Calculated properties

The initial uptake of GeH4 with no inhibitor on Cl-terminated Si(100)-(2×1) (one Cl per dimer atom) vs. a-SiO2 (4.1 OH/nm²) (precursor at 10 Pa) was studied in transition-state theory on r2SCAN+rVV10 (no better than guessing on published processes) (remark: this method missed its lab check on sticking probabilities; first steps on ideal surfaces, not a film's selectivity; one patch of a glass that a learned potential made; the limits are for a further step that takes 1 s or no time; the reference surface relaxed to a lower form; the slab has a lower form; this approach missed its lab check on selectivity; uptake on Cl-terminated Si is rough), where its decadic logarithm of the rate of uptake on Cl-terminated Si normalised to that on SiO2 (lower bound, 400 °C) equals -5.6, its decadic logarithm of the rate of uptake on Cl-terminated Si normalised to that on SiO2 (lower bound, 500 °C) equals -6.5, its decadic logarithm of the rate of uptake on Cl-terminated Si normalised to that on SiO2 (lower bound, 600 °C) equals -7.2, its upper-bound log10 relative uptake rate on Cl-passivated Si with respect to SiO2 at 400 °C equals -0.5, its upper-bound log10 relative uptake rate on Cl-passivated Si with respect to SiO2 at 500 °C equals -0.4 and its upper-bound log10 relative uptake rate on Cl-passivated Si with respect to SiO2 at 600 °C equals -0.3.